We ran r2SCAN+rVV10 on IL-type (ilmenite) TbScO3 (unstressed R-3 structure) (remark: not checked against measurements; the ilmenite-type cell's phonons weren't tested) and found that its min(a, b, c) is 5.545 Å, its intermediate unit-cell dimension is 5.545 Å, its longest lattice parameter is 14.687 Å, its volume per f.u. is 65.18 Å^3 and its maximum ionic displacement relative to the ideal sites is 0.13 Å.

When low-density a-InGaZnO4 containing one V_O, ρ = 5.53 g cm⁻³ (independent structural model 8 with 168 atoms) is calculated with r2SCAN + transition-state theory (remark: a learned potential made the glass; not checked against measurements), the log10 defect diffusivity (cm²/s), 100 °C, EF at conduction band minimum, trapping at q = 0 is -18.7, the log10 defect diffusivity (cm²/s), 200 °C, EF at conduction band minimum, trapping at q = 0 is -15.1, the log10 defect diffusivity (cm²/s), 300 °C, EF at conduction band minimum, trapping at q = 0 is -12.8 and the log10 defect diffusivity (cm²/s), 400 °C, EF at conduction band minimum, trapping at q = 0 is -11.2.

When the gas-phase fragmentation of Ru(O2CH) into atomic ruthenium and O2CH is calculated with r2SCAN-D4//ωB97X-D3(BJ) (remark: not checked against measurements; an atom's spin-orbit lowering may be too small), the dissociation energy at 0 K is 3.49 eV.

We ran optB88-vdW//rev-vdW-DF2 on the reaction SiC* → C* + Si* on Al-terminated γ-TiAl(110) (remark: the same calculation in rev-vdW-DF2 missed its lab check) and found that its activation barrier relative to the adsorbed reactant is 0.66 eV.

When the Σ9 (7 7 10)/(-1 -1 14)[1-10] asymmetric tilt grain boundary in bcc Mo is calculated with PBEsol + Landauer transport (remark: the same calculation in r2SCAN missed its lab check), the resistance–area product (RA) is 1.12 fΩ m², the mean electron reflection probability for incidence from the (7 7 10) grain is 58.1 %, the mean electron reflection probability for incidence from the (-1 -1 14) grain is 58.9 % and the area-normalised Landauer conductance, G/A is 0.5226 ×10¹⁵ S/m².

We ran optB88-vdW//r2SCAN+rVV10 on the reaction [C4H9S]* + Ru(EtCp)2 → EtCp* + [C4H9S]Ru(EtCp) (Ru(EtCp)2 = bis(ethylcyclopentadienyl)ruthenium) at a full inhibitor layer of butanethiol (bound by BuSH → C4H9S* + ½ H2; 5.7 per nm²) on Ru(0001) (clean surface) (supercell area of 1.57 nm²) (remark: not checked against measurements; from a constrained structure, not a true saddle) and found that its energy of the transition state with respect to the separated reactants is 8.02 eV and its reaction barrier from the adsorbed state is 8.77 eV.

When a Cl atom (bonded to Si) of intact adsorbed SiHCl3 on bare C54-TiSi2(001) (coverage 0.64 per nm²) is calculated with r2SCAN ΔSCF on r2SCAN+rVV10 geometries (remark: not checked against measurements; the thin slab distorts; the surface is metastable, as it has a lower form; at best metastable, as a reacted form is lower), the Cl 2p3/2 XPS shift due to initial-state effects, relative to Si-bound Cl in SiHCl3 vapor, after adding the work function of the surface without adsorbate is 0.52 eV.

We ran r2SCAN+rVV10 on the reaction N-H* + SiH4 → N-SiH3* + H2 on amorphous Si2N2O slab bearing NH2 (1.7 nm⁻²), OH (3.4 nm⁻²) and NH (3.4 nm⁻²) (supercell area of 1.18 nm²) (remark: its edge-sharing tetrahedra may be unusually reactive; one patch of a glass that a learned potential made; the slab has a lower form) and found that its length of the new Si-N bond in the product is 1.73 Å.